Compound & Space group & Method & Remark & Bulk over shear modulus & Longitudinal sound speed [km/s] & Transverse sound speed [km/s] & Mean sound speed [km/s] & Debye temperature [K] & Minimum lattice thermal conductivity [W/(m K)] \\
\hline
Ti2Rh3 & I4/mmm & r²SCAN & metallic, and in good metals electrons carry most of the heat & 4.12 & 5.44 & 2.33 & 2.63 & 320 & 0.94 \\
Mg5Ag2Ga2 & C2/m & r²SCAN & metallic, and in good metals electrons carry most of the heat & 2.12 & 4.45 & 2.39 & 2.67 & 296 & 0.71 \\